Calculated properties

formula & symmetry & functional & remark & result \\
\hline
CsMnO(TeO3) & C2/m & r2SCAN+U & - & largest atomic moment 3.21 μB; magnetisation 0.00 T; lead of parallel spins over the best other order -36 meV per magnetic atom \\
V2O3F & P21 & r2SCAN+U & - & largest atomic moment 1.32 μB; magnetisation 0.56 T; size of the spin polarisation at Fermi level 100 %; lead of parallel spins over the best other order 17 meV per magnetic atom \\
K4Fe(CN)5 & Cm & DFT (r2SCAN) & the magnetic order is undecided & largest atomic moment 2.56 μB; magnetisation 0.11 T; lead of parallel spins over the best other order 0.0 meV per magnetic atom \\
NiF3 & R-3 & DFT (r2SCAN) & - & largest atomic moment 1.57 μB; magnetisation 0.27 T; lead of parallel spins over the best other order 12 meV per magnetic atom \\